Computed values

Calculations on the (11-20) surface of B2NP (space group R3m) (5.8 Å film) with HSE06 hybrid DFT yield an ionization potential of 5.88 eV.